Simulation summary

Within RPBE//rev-vdW-DF2, the reaction CH3CCH* → CH3CC* + H* on Ir(111) is found to have an intrinsic activation energy of the surface step, from the adsorbed reactant of 1.23 eV and a TS energy vs. gas-phase reactant of -0.86 eV. Within RPBE//rev-vdW-DF2, the surface reaction Al(CH₃)₃Cl_ads → Al(CH₃)₂Cl_ads + CH₃_ads at the Al/Ni-terminated (110) surface of NiAl is found to have an intrinsic activation energy of the surface step, from the adsorbed reactant of 0.16 eV. Within RPBE//rev-vdW-DF2, the reaction Al(CH3CH(CH2)CH3)(dmap)* → Al(dmap)* + CH3CH(CH2)CH3* on Al-terminated θ-CuAl2(001) (dmap: 1-dimethylamino-2-propoxide) is found to have an intrinsic activation energy of the surface step, from the adsorbed reactant of 0.78 eV. the reaction Ta(N(CH3)2)2(NH3)* → Ta(HN(CH3)2)(N(CH3)2)(NH2)* on N-terminated ε-TaN(10-11) was studied in rev-vdW-DF2 (remark: this method missed its lab check), where its intrinsic activation energy of the surface step, from the adsorbed reactant equals 1.24 eV. Within rev-vdW-DF2, RhCl(CO)* → Rh(CO)* + Cl* on Rh(211) (remark: this method missed its lab check) is found to have an intrinsic activation energy of the surface step, from the adsorbed reactant of 0.21 eV. the reaction AlBrCl2* → AlCl2* + Br* on Al-terminated Al3Ti(110) was studied in r²SCAN+rVV10//rev-vdW-DF2 (remark: the same calculation in rev-vdW-DF2 missed its lab check), where its intrinsic activation energy of the surface step, from the adsorbed reactant equals 0.19 eV and its TS energy vs. gas-phase reactant equals -2.01 eV. the reaction CH3CH(CH3)CH2CH(CH3)CH3* → CH3CH(CH3)CH2C(CH3)CH3* + H* on Ru(10-15) was studied in r²SCAN+rVV10//rev-vdW-DF2 (remark: the same calculation in rev-vdW-DF2 missed its lab check), where its intrinsic activation energy of the surface step, from the adsorbed reactant equals 0.67 eV and its TS energy vs. gas-phase reactant equals -0.80 eV. Within r²SCAN+rVV10//rev-vdW-DF2, SiF₄* -> SiF₃* + F* on RhSi(011) with the MnP structure, Si-terminated, in the b < a < c setting (remark: the same calculation in rev-vdW-DF2 missed its lab check) is found to have an intrinsic activation energy of the surface step, from the adsorbed reactant of 0.68 eV and a TS energy vs. gas-phase reactant of 0.38 eV. Within RPBE//rev-vdW-DF2, the breakup of surface-bound Al(N(CH₃)₂)I into AlI and N(CH₃)₂ adsorbates on aluminum-terminated gamma-TiAl(110) is found to have an intrinsic activation energy of the surface step, from the adsorbed reactant of 0.87 eV. the elementary step Ru(CO)₅* → Ru(CO)₄* + CO* on the Ru/Si-terminated (110) surface of RuSi in the CsCl structure type was studied in RPBE//rev-vdW-DF2 (remark: it probably has a faster way to split; further bonds break past the saddle), where its intrinsic activation energy of the surface step, from the adsorbed reactant equals 0.26 eV and its TS energy vs. gas-phase reactant equals -0.18 eV. Within r²SCAN+rVV10//rev-vdW-DF2, the reaction Mo((CH3)3CN)(N(CH3)2)2* → Mo(N(CH3)2)2* + (CH3)3CN* on Si-terminated tetragonal MoSi2(112) (remark: the same calculation in rev-vdW-DF2 missed its lab check; the barrier may be far too high, as the path may not begin at the reactant's lowest pose) is found to have an intrinsic activation energy of the surface step, from the adsorbed reactant of 1.02 eV. Within r²SCAN+rVV10//rev-vdW-DF2, the elementary step AlClI* + * → AlCl* + I* on Al₃Ta(110) with Al termination (remark: the same calculation in rev-vdW-DF2 missed its lab check) is found to have an intrinsic activation energy of the surface step, from the adsorbed reactant of 0.64 eV. Within RPBE//rev-vdW-DF2, the reaction CH3CH2CH2* → CH3CHCH2* + H* on Si-terminated NiSi2(111) is found to have an intrinsic activation energy of the surface step, from the adsorbed reactant of 1.66 eV. OCHNCHO* → OCHNCO* + H* on Cu(111) was studied in RPBE//rev-vdW-DF2, where its intrinsic activation energy of the surface step, from the adsorbed reactant equals 1.54 eV. the reaction Mo((CH3)3CNH)(NH2)* → Mo((CH3)3CNH2)(NH)* on Mo/N-terminated β-Mo2N(001) was studied in optB88-vdW//rev-vdW-DF2 (remark: the same calculation in rev-vdW-DF2 missed its lab check; the program warned about an electronic state), where its intrinsic activation energy of the surface step, from the adsorbed reactant equals 2.19 eV. Within optB88-vdW//rev-vdW-DF2, the reaction CH3CHCHC* → CH3CCHC* + H* on Ni/Si-terminated NiSi(111) (remark: the same calculation in rev-vdW-DF2 missed its lab check) is found to have an intrinsic activation energy of the surface step, from the adsorbed reactant of 0.81 eV. Within optB88-vdW//rev-vdW-DF2, the reaction W(Cp)* → W(cyclo[CCHCHCHCH])* + H* on W(110) (remark: the same calculation in rev-vdW-DF2 missed its lab check) is found to have an intrinsic activation energy of the surface step, from the adsorbed reactant of 0.75 eV. Within RPBE//rev-vdW-DF2, the TiSi₂(131) surface step H₂O(ad) → OH(ad) + H(ad) (Strukturbericht C54, Si/Ti-terminated, cell edges a < b < c) is found to have an intrinsic activation energy of the surface step, from the adsorbed reactant of 0.54 eV and a TS energy vs. gas-phase reactant of -0.20 eV. the reaction Al(C2H5)F2* → Al(C2H5)F* + F* on Al/Rh-terminated RhAl(110) was studied in rev-vdW-DF2 (remark: this method missed its lab check), where its intrinsic activation energy of the surface step, from the adsorbed reactant equals 0.64 eV and its TS energy vs. gas-phase reactant equals -1.29 eV. BC* dissociation into B* and C* on Mo(110) was studied in rev-vdW-DF2 (remark: this method missed its lab check), where its intrinsic activation energy of the surface step, from the adsorbed reactant equals 1.26 eV. Within rev-vdW-DF2, CHCHC* → CCHC* + H* on Ni(111) (remark: this method missed its lab check) is found to have an intrinsic activation energy of the surface step, from the adsorbed reactant of 0.79 eV. the reaction Zr(N(CH3)2)(Cp)* → Zr(Cp)* + N(CH3)2* on Si-terminated ZrSi2(021) (axes c < a < b) was studied in rev-vdW-DF2 (remark: this method missed its lab check), where its intrinsic activation energy of the surface step, from the adsorbed reactant equals 0.30 eV. Within r²SCAN+rVV10//rev-vdW-DF2, the reaction C2H6* → 2 CH3* on Si-terminated CoSi2(111) (remark: the same calculation in rev-vdW-DF2 missed its lab check; only an estimate, as no saddle converged) is found to have an intrinsic activation energy of the surface step, from the adsorbed reactant of 2.41 eV and a TS energy vs. gas-phase reactant of 2.20 eV. Within rev-vdW-DF2, ligand dissociation Al(CH₂CHCH₂)(N(CH₃)₂)* → Al(CH₂CHCH₂)* + N(CH₃)₂* on the Al/Ir-terminated (110) facet of IrAl (remark: this method missed its lab check) is found to have an intrinsic activation energy of the surface step, from the adsorbed reactant of 1.10 eV.